crystal  symmetry  system  functional  remark  surface energy σ [J m-2]
(100)-oriented monoclinic intermetallic SrZn2Sn2 surface  P21/m  9.4 Å film  HSEsol  doubtful: it includes the strain energy of another functional's geometry  0.70
tetragonal lanthanum chromium nitride (La3Cr2N6)  I4/mmm  (101) slab, 11.2 Å film  vdW-DF  doubtful: it includes the strain energy of another functional's geometry  0.98
Co2PtNi2Al5  P4/mmm  (101) surface, 5.5 Å film  DFT-r2SCAN  doubtful  2.19
(010)-oriented monoclinic HgCu2SiSSe3 surface  Cm  4.0 Å film  SevenNet-l3i5 (machine-learned potential)  -  0.28
(10-10)-oriented trigonal intermetallic Nb4V2Mo3 surface  P-3m1  7.8 Å film  PET-OMat-S (machine-learned potential)  -  2.49
CoPtNi2Si5  P3m1  (11-20) surface, 7.5 Å film  r2SCAN+rVV10  -  1.82
tetragonal gold gallium selenide (AuGaSe2)  I-42m  (101) slab, 15.4 Å film  DFT-PBEsol  -  0.29
orthorhombic thallium cadmium antimonide (TlCdSb)  Pnma  (010) slab, 9.9 Å film  DFT-PBEsol  -  0.39
tetragonal neptunium iron silicide (NpFe2Si2)  I4/mmm  (100) slab, 7.8 Å film  DFT (LDA)  doubtful  2.50
VRuAg2  P4/nmm  (100) surface, 8.8 Å film  rev-vdW-DF2  doubtful: it includes the strain energy of another functional's geometry  1.96
InHBr  C2/m  (110) surface, 12.7 Å film  TM  doubtful: it includes the strain energy of another functional's geometry  0.14
(101)-oriented tetragonal intermetallic Nb5Ga3 surface  I4/mcm  9.0 Å film  PET-OMAD-S (machine-learned potential)  -  2.13
(010)-oriented double perovskite TiNd2MgO6 surface  -  8.4 Å film  SevenNet-0+D3(BJ) (machine-learned potential)  -  1.50
monoclinic calcium magnesium selenide (CaMg5Se6)  C2/m  (010) slab, 11.7 Å film  DFT-r2SCAN  -  0.86
orthorhombic sodium cadmium arsenide (NaCdAs)  Pnma  (001) slab, 16.0 Å film  DFT-PBEsol  -  0.51
(111)-oriented L12 Pt3Cr surface  Pm-3m  4.5 Å film  r2SCAN+SOC  doubtful: it includes the strain energy of another functional's geometry  1.79
orthorhombic palladium telluride (Pd3Te2)  Ibam  (010) slab, 5.5 Å film  DFT-r2SCAN  -  0.47
Rb2CrCl4  I4/mmm  (100) surface, 5.0 Å film  SevenNet-0 (machine-learned potential)  -  0.13
Cs2BaI4  C2/m  (010) surface, 10.2 Å film  DFT-HSE06  -  0.17
(001)-oriented orthorhombic intermetallic Ag4Cu surface  Cmcm  6.0 Å film  PET-MAD-S 1.6 (machine-learned potential)  -  1.10
(110)-oriented tetragonal intermetallic Pt3Au surface  P4/mmm  3.9 Å film  EAM (force field)  -  1.22
(110)-oriented tetragonal intermetallic Ru4CoAl5 surface  P4/mmm  6.3 Å film  DFT-PBEsol  -  2.50
(100)-oriented orthorhombic intermetallic Ti3Ta surface  Imm2  4.2 Å film  rev-vdW-DF2  doubtful: it includes the strain energy of another functional's geometry  2.20
Ru2CoAl2  I4/mmm  (001) surface, 7.0 Å film  DFT (LDA)  -  1.47